Calculated properties

| crystal | method | remark | result | expt. |
|---|---|---|---|---|
| junction between GaSb and In₀.₇₅Al₀.₂₅As, pseudomorphic on GaSb(110) | HSE06 + SOC | - | band offset CBM(second layer) − CBM(first layer) -0.728 eV; band offset VBM(first layer) − VBM(second layer) 0.669 eV; calculated band gap of the first layer 0.593 eV; calculated band gap of the second layer 0.535 eV | - |
| crystalline Au3Ta on amorphous HfO2 with 4.5 O/nm² between them | DFT-r2SCAN | a learned potential made the glass; this method failed its lab check | effective metal work function 5.420 eV | - |
| 2L-ThTe₃ | r2SCAN+rVV10 | - | out-of-plane interlayer stiffness 38.6 GPa/nm; shear stiffness 11.9 GPa/nm; van der Waals gap (nucleus to nucleus) 3.286 Å | - |
| junction between SrZr₀.₂₅Hf₀.₇₅O₃ and LaGa₀.₅Sc₀.₅O₃, pseudomorphic on KNbO₃(001) | a dielectric-dependent hybrid + SOC | - | band offset VBM(first layer) − VBM(second layer) -0.478 eV; calculated band gap of the first layer 6.178 eV; calculated band gap of the second layer 6.508 eV | - |
| RhTe/AlGaN₂(0001) stack | r2SCAN with HSE06 band edges | this method failed its lab check | n-SBH 1.14 eV; p-SBH 3.05 eV | - |
| HfC/InAlAs₂(001) stack | r2SCAN with HSE06 band edges | this method failed a lab check: a barrier's change between two contacts on one III–V crystal; this method failed a lab check: a barrier's change between two nitrides or other such compounds on Si or Ge | n-SBH 0.39 eV; p-SBH 0.97 eV | - |
| SiH/HfNBr heterobilayer | HSE06 with r2SCAN's spin-orbit shift | - | calculated band gap of the bottom layer 2.972 eV; calculated band gap of the top layer 2.907 eV | - |
| Si₃Ge(110) [diamond structure (100)]/PdS₂(001) interface | r2SCAN+rVV10 with HSE06 band edges | - | band offset VBM(film) − VBM(substrate) -0.16 eV; band offset CBM(film) − CBM(substrate) -0.24 eV | - |
| Cu₃Au(111)/1L GaS contact | r2SCAN+rVV10 with HSE06 band edges | this method failed a lab check: a barrier's change between two contacts, against spectra | n-SBH 0.577 eV; p-SBH 2.698 eV | - |
| Pt/ZnSe(001) stack | r2SCAN with HSE06 band edges | this method failed a lab check: a barrier's change between two contacts on one III–V crystal; this method failed a lab check: a barrier's change between two nitrides or other such compounds on Si or Ge | n-SBH 1.17 eV; p-SBH 1.12 eV | Pt on ZnSe: Schottky barrier for electrons = 1.4 eV (300 K, n-type) |
| cubic CdSe(110)/InGaSb₂(100) [zincblende (110)] interface, fit 3 | DFT-HSE06 | this method missed its lab check | band offset VBM(film) − VBM(substrate) -1.55 eV; band offset CBM(film) − CBM(substrate) -0.27 eV | - |
| IrSn₂/AlN(101̄0) stack | DFT-r2SCAN | - | specific interface energy γi 2.69 J/m^2 | - |
| VP/O-terminated diamond(111) stack | r2SCAN with HSE06 band edges | this method failed its lab check | n-SBH 3.34 eV; p-SBH 1.96 eV | - |
| HfO₂ with a crystalline CrPd overlayer, with 7 O/nm² at the interface | r2SCAN with HSE06 band edges | a learned potential made the glass; doubtful | p-SBH 2.694 eV | - |
| ScNi on Si(111) | DFT-r2SCAN | - | specific interface energy γi -0.60 J/m^2 | - |
| junction between Al₀.₅₆₂₅Ga₀.₄₃₇₅Sb and GaSb, pseudomorphic on InAs(001) | HSE06 + SOC | - | band offset CBM(second layer) − CBM(first layer) -0.368 eV; band offset VBM(first layer) − VBM(second layer) -0.246 eV; calculated band gap of the first layer 1.224 eV; calculated band gap of the second layer 0.610 eV | - |
| Sc/ZnTe(001) stack | DFT-r2SCAN | - | specific interface energy γi -1.32 J/m^2 | - |
| Al₂O₃ with a Ta₃Al overlayer | r2SCAN with HSE06 band edges | a learned potential made the glass; doubtful | p-SBH 4.639 eV | - |
| FeRh(100)/Sr₂NI(112̄0) stack | r2SCAN+rVV10 | - | shortest nearest-neighbor distance across the interface 2.71 Å; interface dipole (ID) 2.11 eV | - |
| WSeTe on ZrSSe | r2SCAN+rVV10 with HSE06 band edges | unreliable, as it has next to no gap; this method failed a lab check: barrier for holes | band offset VBM(bottom layer) − VBM(top layer) -1.253 eV | - |
| LaCuO₂(011̄2)/Sr₂TiO₄(001) stack | r2SCAN+rVV10 | - | work of separation W_sep 1.10 J/m^2; shortest nearest-neighbor distance across the interface 2.43 Å; interface dipole (ID) 1.25 eV | - |
| Rh2Si on AlN(0001) | r2SCAN with HSE06 band edges | this method failed its lab check | n-SBH 2.76 eV; p-SBH 2.85 eV | - |
| Y(0001) on B-ended Ta2B(001) (CuAl2 structure) | r2SCAN+rVV10 | - | work of separation W_sep 3.36 J/m^2; work of adhesion (lesser of the work of separation and twice the metal surface energy) 2.42 J/m^2; wetting angle θ 0 °; interfacial distance 1.99 Å | - |
| V₃Si/diamond(111) stack | r2SCAN with HSE06 band edges | this method failed its lab check | n-SBH 3.52 eV; p-SBH 1.78 eV | - |
| Al₂O₃ with a crystalline Nb₃ScN₄ overlayer, with 2 O/nm² at the interface | DFT-r2SCAN | a learned potential made the glass; this method failed its lab check | effective metal work function 4.629 eV | - |
| P63/mmc InSe(0001) on P63/mmc Li3P(0001) | r2SCAN+rVV10 with HSE06 band edges | - | band offset VBM(film) − VBM(substrate) -0.93 eV; band offset CBM(film) − CBM(substrate) -1.10 eV | - |
| monolayer SnO on RuAl(110) | r2SCAN+rVV10 | the sheet didn't stay whole | unrelaxed work of adhesion 2.126 J/m^2; interlayer distance 2.40 Å; contact work function 4.848 eV; change in vacuum level upon adsorption of the 2D material -0.670 eV | - |
| YPd3 on In2AsP(001) | r2SCAN with HSE06 band edges | this method failed its lab check | n-SBH 0.00 eV; p-SBH 0.76 eV | - |
| junction between β-Al₀.₇₅Ga₁.₂₅O₃ and β-AlIn₀.₂₅Ga₀.₇₅O₃, pseudomorphic on β-Ga₂O₃(2̄01) | a dielectric-dependent hybrid + SOC | - | band offset CBM(second layer) − CBM(first layer) 0.074 eV; calculated band gap of the first layer 5.731 eV; calculated band gap of the second layer 5.746 eV | - |
| Hf₀.₅Y₀.₅O₁.₀₇N₀.₄₆/GaN heterojunction | r2SCAN with hybrid band edges | a learned potential made the glass; this method failed a lab check: barrier for electrons | band offset CBM(insulator) − CBM(semiconductor) 1.302 eV | - |
| P4/mmm FePt(001) on I-4 ZnGa2Se4(100) | r2SCAN+rVV10 | - | shortest nearest-neighbor distance across the interface 2.44 Å; interface dipole (ID) -1.33 eV | - |
| Si₀.₆Ta₀.₄O₁.₈₉N₀.₂₁/4H-SiC heterojunction | r2SCAN with hybrid band edges | a learned potential made the glass | band offset VBM(semiconductor) − VBM(insulator) 2.111 eV | - |